According to HISS + one-dimensional multiphonon theory with HSE06 coupling, the N(O)-H(i) complex in monoclinic Ga2O3 (on the O site with 3 Ga neighbours at a mean 1.87 Å, net spin 1 μB at charge +1 and 0 μB at charge 0, in a metastable form at charge 0) (remark: one charge is never the lowest (negative U); other routes probably dominate; such values missed their lab check badly, and real capture can be far faster) has a direct multiphonon electron capture cross-section at 300 K, charge state +1 of 3.2e-18 cm².

According to DFT-HSE06, an O vacancy beside 2 Al dopants that replace 2 Hf near the m-HfO2(001)/amorphous SiO2 interface (0.2 Å into the monoclinic HfO2 from interface 1) (remark: one site in one model) has a net magnetic moment (spin only) in charge state -2 of 0.00 Bohr magnetons.

According to DFT-HSE06, Be(Ce) in cubic CeO2 has a highest stable charge state of 4 e and a minimum stable charge state of -2 e.

According to ωB97M(2) with measured sublimation enthalpies and rev-vdW-DF2's formation energy of the solid, the overall reaction Nb(CH3O)5(g) + 2SiCl4(g) + (3/2)H2(g) = NbSi2(s) + 5HCHO(g) + 8HCl(g) (remark: the same calculation in ωB97M-V missed its lab check) has a reaction enthalpy at 298 K of 12.05 eV.

According to RPBE//rev-vdW-DF2, the reaction Si3H8* → SiH3SiH2* + SiH3* on Si-terminated TaSi2(10-12) precovered with 7.9 CH3 per nm² (1.53 nm² cell) (remark: the layer has a lower arrangement that the search missed; the surface itself rearranges; counts from the reactant's rearranged layer; the top may be too high, as its layer is in a higher form than the reactant's; any barrier to entering the layer is left out; further bonds break past the saddle) has an apparent activation energy relative to the gas-phase reactant of 2.52 eV.

At the DFT-PBEsol level, the band of the O-C stretch of CH3 bonded to O (one mode per cell) at the reacting site before the step OMe* + H* → MeOH (earlier: MeOH dissociates at a bond to H) on clean Ru(0001) (1.0 nm² cell) (remark: such values missed their lab check in r2SCAN+rVV10) shows a band position (harmonic approximation) of 1008 cm^-1.

According to DFT-r2SCAN, the Al(Si)-O(i) complex in diamond cubic Si (net spin 1 μB at charge 0 and 0 μB at charge -1) (remark: one charge is never the lowest (negative U); this method missed its lab check) has an E(0/-) - E_VBM of 0.05 eV and an E_CBM - E(0/-) of 0.73 eV.

At the r²SCAN+rVV10 level, the band of the Si-O stretch of O bonded to Mg and Si (one mode per cell) at the reacting site after the step O-SiMe3* + MgCp2 → O-Mg(C5H5)* + Si(C5H5)Me3 (earlier: SiMe3(NMe2) binds at O-H and loses NMe2 as HNMe2) on Q³ α-cristobalite SiO2(101) surface (4.9 SiOH nm⁻²) (1.6 nm² cell) (remark: the product may have lower forms) shows a bond length averaged over the stretching bonds of 1.588 Å, a k_∥ (Cartesian, interatomic, along the bond) of 32.7 eV/Å² and a relative contribution of the named vibration to the band of 69 %.

At the LAK ΔSCF on r²SCAN geometries level, a Ga atom (neighbours O at 1.84, 1.89, 1.92 and 2.01 Å; H at 1.71 Å; nearest metal Ga at 2.90 Å; 1.71 Å from the defect) at interstitial H (charge -1; as H on metal; nearest metals Ga at 1.7 Å, Ga at 2.0 Å, In at 3.1 Å, In at 3.1 Å and In at 3.3 Å) in amorphous indium gallium oxide with an atomic In:Ga ratio of 1:1 (remark: not checked against measurements; a learned potential made the glass; usually not the lowest form at this charge; without the cell's charged background, about 0.2 eV higher per unit of positive charge) shows a Ga 2p core-level binding energy shift relative to the Ga average in the defect-free film of -0.32 eV.

At the DFT-HSE06 level, an O vacancy with 2 N in place of 2 O beside it near the interface of Al2O3 on Al0.25Ga0.75N(0001) (0.8 Å into the amorphous Al2O3 from interface 1, the Ga face, (0001), of Al0.25Ga0.75N against Al2O3) (remark: one site in one model; a metastable level; the glass itself may hold the carrier; this method missed its lab check) shows a trap energy E_T − E_V for the +3/+2 transition, with respect to the Al0.25Ga0.75N valence band of 0.84 eV and a trap energy E_T − E_V for the +2/+1 transition, with respect to the Al0.25Ga0.75N valence band of 0.22 eV.

At the DFT-HSE06 level, In(Ge) in Ge4Se3S [P-1] (an ordered alloy, on the 2i site with 1 S + 2 Se neighbours at a mean 2.53 Å) (remark: a charge may not be stable; not checked against measurements) shows an E(+/0) - E_VBM of 0.34 eV, an E_CBM - E(+/0) of 1.12 eV, an E(0/-) - E_VBM of 0.51 eV and an E_CBM - E(0/-) of 0.95 eV.

At the DFT-PBEsol level, antipolar orthorhombic (Pbca) Hf0.25Zr0.75O2 with Al on 12.5% of the cation sites and compensating vacancies on 3.12% of the O sites (stress-free, one quasi-random Zr21Hf7Al4O62 cell) (remark: not checked against measurements) shows a shortest lattice parameter of the pseudocubic cell of 4.999 Å, an intermediate edge length of the pseudocubic cell of 5.040 Å and a longest edge of the pseudocubic cell of 5.162 Å.

According to DFT-r2SCAN, substitutional Be on the Ir site in amorphous Ir45Ta55 (mean over sites) (remark: a learned potential made the glass) has a magnetic moment of Be of 0 Bohr magnetons and a shortest Be–X distance (X = any atom) of 2.42 Å.

According to r²SCAN+rVV10, an N atom (in C6H18N3Si; bonded to 2 C and Si, and to Ta of the surface; one of 2 alike) of reacted SiH(NMe2)3 (split into C6H18N3Si (on Ta) and H (on Ta)) on clean Ta(110) (coverage 0.81 per nm²) (remark: other products may be lower) has a N-C bond length (min) of 1.48 Å, a distance from N to its farthest bonded C neighbor of 1.49 Å, a bond length d(N-Si) of 1.87 Å, a N(adsorbate)-Ta(surface) bond distance of 2.28 Å and a height along the surface normal, measured from the adsorbate-free slab's topmost heavy atom of 2.6 Å.

At the PBE0-D3(BJ)//ωB97X-D3(BJ) level, the gas-phase ion-pair formation e⁻ + S(NMe2)2 → S(NMe2)⁻ + NMe2⁺ (rearranged) + e⁻ (remark: not checked against measurements) shows a 0 K thermochemical limit for the reaction of 6.81 eV.

At the r²SCAN ΔSCF on HSE06+D3(BJ) geometries level, an added F atom (bonded to 2 W at 2.09 to 2.14 Å with an angle of 96°; 2.0 Å into the monolayer WSe2 from the interface) at a Se vacancy with added 2 F (charge -2; 1.2 Å into the monolayer WSe2 from the interface) in a stack of amorphous HfO2 on monolayer WSe2 (remark: atoms' shifts narrowly missed their lab check; one small model of the interface) shows a F 1s core binding energy relative to E_V of monolayer WSe2, with one-line calibration to experiment of 683.40 eV.

According to r²SCAN on r²SCAN+rVV10 geometries, a surface Hf atom (bonded to 5 O and F, and to C of the adsorbate; 3.4 Å below the adsorbate-free surface's top heavy atom) beside intact adsorbed Ru(EtCp)2 on F-terminated amorphous HfO2 (6.7 F nm⁻²) (coverage 0.84 per nm²) (remark: one small patch, and a learned potential made the glass; the surface is metastable, as it has a lower form) has a Q_Bader of Hf (ground state) of 2.62 e.

According to DFT-r2SCAN, Rh(i) in zinc-blende GaAs (net spin 1 μB at charge 0 and 0 μB at charge -1) (remark: other motions may carry the capture; one vibration describes it poorly; such barriers missed their lab check, and real ones can be far lower) has a Marcus barrier for valence-band hole capture by the -1 charge state of 0.10 eV.

At the DFT-r2SCAN level, interstitial oxygen near the interfaces of SiO2 with the two polar faces of GaN (6.2 Å into the amorphous SiO2 from interface 1, the Ga face, (0001), of GaN against SiO2, bonded to 1 O + 1 Si at charge +1, bonded to 1 Ga + 1 Si at charge -2) (remark: one site in one model; its depth differs with its charge; the same calculation in HSE06 missed its lab check) shows a trap energy E_T − E_V for the 0/-1 transition, with respect to the GaN valence band of 0.40 eV and a trap energy E_T − E_V for the -1/-2 transition, with respect to the GaN valence band of 2.11 eV.

According to HSE06 (partly with r²SCAN force constants) + T-matrix and Boltzmann transport, As(O) in rutile SnO2 [P42/mnm] (charge +3, As relaxed off the site, like an interstitial beside a vacancy, no free-carrier scattering, averaged over directions) (remark: the same calculation in r2SCAN missed its lab check on dopants that give free carriers; the defect's scattering is probably a little low) has a concentration of defects at which the phonon thermal conductivity at 300 K falls by 10% of 5.8e+18 per cm³ and a concentration of defects at which the phonon thermal conductivity at 300 K falls by 50% of 8.1e+19 per cm³.

According to r²SCAN+rVV10, the band of the symmetric C-H stretch of CH3 bonded to C (2 modes per cell) at the reacting site after the step Ru(dmbd)(CO)3 → Ru(dmbd)(CO)2* + CO (dmbd = 2,3-dimethylbutadiene) on hydroxylated α-Al2O3(0001) slab bearing 15.3 bridging OH per square nanometer of surface (1.4 nm² cell) (remark: the product may have lower forms) has a bond length averaged over the stretching bonds of 1.095 Å and a k_∥ (Cartesian, interatomic, along the bond) of 29.4 eV/Å².

According to RPBE//rev-vdW-DF2, the surface reaction SiHCl3(ads) → SiHCl2(ads) + Cl(ads) on Ni/Si-terminated NiSi(111) initially covered with CH2CHCH2 at 1.7 per nm² (1.16 nm² cell) (remark: the saddle is mainly another motion than the bond's breaking; the reactant is unbound in this method, so this means little) has an activation energy from the adsorbed reactant of 0.63 eV.

At the r²SCAN molecular dynamics level, the recoil ejection of F from the surface of initially adsorbate-free Al(100) slab with F added at an areal density of 6.3 nm⁻² (kick along the outward normal to the F atom, which has 1 F-Al bond to the surface and is outermost, 1.27 nm² cell at 0 K, one trajectory after a recoil of 8.199 eV) shows a peak magnitude of the restoring force acting on the F recoil of 4.59 eV/Å, a F rise at F_max of 0.53 Å, an exit angle relative to the surface normal as the fluorine breaks free of 0 deg, a lateral kinetic energy of the F atom as it clears the surface of 0.00 eV, a kinetic energy E_k of the slab as the fluorine atom comes free of the surface of 0.57 eV and a max. displacement in the slab as the F gets clear of 0.44 Å.

At the r²SCAN molecular dynamics level, one impact of a neutral 25 eV Ar atom on Si0.5Ge0.5(100)-2×1 passivated with one chlorine atom per dimer atom (incident along the normal, on a line that passes 0.53 Å from Cl 2.0 Å above the top and 1.22 Å from Ge at the top, slab at 0 K) (remark: the slab is thin for this impact; one trajectory, not a mean) shows a maximum depth d_max of Ar below the topmost host atom (negative above it) of -2.91 Å.

According to PBEsol on r²SCAN+rVV10 geometries, an unsupported 8-cation-layer (101) slab cleaved from ferroelectric o-ZrO2 (Pca21) (polar axis c, with 3 HF taken up on each face per 37 Å² cell) (remark: not checked against measurements; includes the effect of the field from its faces' net charge; the bare film is only metastable; it may have no barrier to the lower form; only metastable) has a binding energy per adsorbed HF relative to the pristine film (negative for favorable binding) of -1.861 eV.

According to DD-RSH-CAM, Ir(Li) in ferroelectric LiNbO3 [R3c] (remark: a further charge may be stable) has a minimum stable charge state of -4 e.

At the rev-vdW-DF2 level, a vacancy of B beside O on N's site in free-standing monolayer h-BN shows a stable charge state at midgap Fermi level of -1 e.

At the HSE06 on r²SCAN geometries level, an O atom (bonded to 2 Ga and 1 Zn; 3.05 Å from the defect) at an O vacancy holding one H (charge +1; as H on metal; the missing O was bonded to 2 Ga and 2 Zn; nearest metals Zn at 1.9 Å, Ga at 1.9 Å, Zn at 2.4 Å, Ga at 2.4 Å and Zn at 3.4 Å) in amorphous gallium zinc oxide with an atomic Ga:Zn ratio of 2:1 (remark: such values missed their lab check; a learned potential made the glass) shows a ¹⁷O NMR quadrupolar coupling parameter C_Q of 5.48 MHz.

At the r²SCAN+rVV10 level, a shorted thin-film capacitor of wurtzite-structured Al0.67Sc0.33N(0001) with Ti-terminated TiN(111) as top and bottom electrodes (8 cation planes thick, ordered alloy with zigzag chains of the rarer cation, rock-salt TiN strained to fit the film, abrupt single-domain model, polarized from bottom to top, with one N vacancy in the layer of cation plane 4 from the bottom, one per 55 Å², neutral cell, planes counted from the interface that the polarization points away from) (remark: not checked against measurements; the electrode is strained by up to 5.6%) shows an out-of-plane polar displacement of cations relative to anions in cation layer 7 of 0.56 Å and an out-of-plane polar displacement of cations relative to anions in cation layer 8 of 0.60 Å.

According to DFT-PBEsol, C(i) in MgO [Fm-3m] (charge +4) has a distance between C and its 4 nearest O neighbours of 1.42 Å, a radial force constant k_r between C and each of its 4 nearest O neighbours of 10.6 eV/Å², a distance between C and its 4 nearest Mg neighbours of 2.20 Å and a radial force constant k_r between C and each of its 4 nearest Mg neighbours of 7.6 eV/Å².

According to ωB97M-V//ωB97X-D3(BJ), gaseous Ru(NH2)F4 has a 2S+1 (ground state) of 2.

According to rev-vdW-DF2, SiHCl3 adsorbed on Si-terminated MnP-type RhSi(011) (axes b < a < c) precovered with 10.1 F per nm² (1.58 nm² cell) (remark: the surface itself rearranges; the layer rearranges into a lower form than its reference; may include a further rebuilding of the surface) has a Bader charge on the adsorbate (net) of 0.09 e, a ΔWF on adsorption of -0.41 eV and a wavenumber of the stiffest harmonic adsorbate mode of 2248 cm^-1.